formula, case, functional, remark, result
amorphous indium zinc oxide with an atomic In:Zn ratio of 2:1, "O atom (bonded to 3 In at 2.10 to 2.15 Å), pristine, quenched model 5", HSE06 on r2SCAN geometries, such values missed their lab check; a learned potential made the glass, ¹⁷O C_Q 3.50 MHz
amorphous Ga-Zn oxide (Ga:Zn = 1:1), "O atom (bonded to 1 Ga and 3 Zn; 3.03 Å from the defect) at interstitial H (charge +1; as a hydroxyl; nearest metals Ga at 2.4 Å, Ga at 2.5 Å, Zn at 2.8 Å, Zn at 2.8 Å and Ga at 3.0 Å)", r²SCAN, such values missed their lab check; a learned potential made the glass, ¹⁷O C_Q -2.80 MHz; electric field gradient asymmetry parameter 0.82
amorphous indium gallium oxide with an atomic In:Ga ratio of 1:2, "O atom (of a hydroxyl; neighbours Ga at 1.95 Å (which has 5 O), Ga at 2.06 Å (5 O), In at 2.39 Å (6 O); H at 0.973 Å; 0.97 Å from the defect) at interstitial H (charge +1; as a hydroxyl; nearest metals Ga at 2.3 Å, Ga at 2.4 Å, In at 2.8 Å, Ga at 3.0 Å and Ga at 3.0 Å)", r²SCAN, such values missed their lab check; a learned potential made the glass, ¹⁷O C_Q 6.55 MHz; electric field gradient asymmetry parameter 0.78
amorphous indium gallium zinc oxide with an atomic ratio of In:Ga:Zn = 5:1:6, "O atom (bonded to 2 In, 1 Ga and 1 Zn; 3.28 Å from the defect) at an O vacancy (charge 0; the missing O was bonded to 2 In and 2 Zn; nearest metals In at 1.6 Å, In at 1.9 Å, Zn at 2.3 Å, Zn at 2.7 Å and Zn at 2.9 Å)", r²SCAN, such values missed their lab check; a learned potential made the glass, ¹⁷O C_Q 3.38 MHz; electric field gradient asymmetry parameter 0.67
amorphous indium gallium zinc oxide with an atomic ratio of In:Ga:Zn = 1:2:1, "O atom (bonded to 2 Ga and 1 Zn at 1.83 to 1.94 Å), pristine, quenched model 8", HSE06 on r2SCAN geometries, such values missed their lab check; a learned potential made the glass, ¹⁷O C_Q 5.49 MHz
amorphous indium gallium zinc oxide with an atomic ratio of In:Ga:Zn = 2:3:1, "O atom (bonded to 2 In and 2 Ga; 2.60 Å from the defect) at an O vacancy with one H 5.5 Å away (charge +1; as H on metal; the missing O was bonded to 1 In and 2 Ga; the metals nearest to the vacant site are Ga at 1.8 Å, Ga at 2.1 Å, In at 2.3 Å, Ga at 2.8 Å and Ga at 3.3 Å)", LAK on r2SCAN geometries, "such values missed their lab check; a learned potential made the glass; the sign means little, as η is near 1", ¹⁷O C_Q 3.39 MHz
amorphous In-Ga-Zn oxide (In:Ga:Zn = 1:4:1), "O atom (bonded to 1 In, 1 Ga and 1 Zn at 1.91 to 2.10 Å), defect-free, quenched sample 4", r²SCAN, such values missed their lab check; a learned potential made the glass, ¹⁷O C_Q 5.04 MHz; electric field gradient asymmetry parameter 0.84
amorphous indium zinc oxide with an atomic In:Zn ratio of 1:2, "O atom (bonded to 3 In and 1 Zn; 2.94 Å from the defect) at an O vacancy (charge 0; the missing O was bonded to 5 Zn; nearest metals Zn at 1.7 Å, Zn at 1.8 Å, Zn at 2.0 Å, Zn at 2.1 Å and Zn at 2.5 Å)", LAK on r2SCAN geometries, such values missed their lab check; a learned potential made the glass; it may ionize in a larger cell, ¹⁷O C_Q 2.39 MHz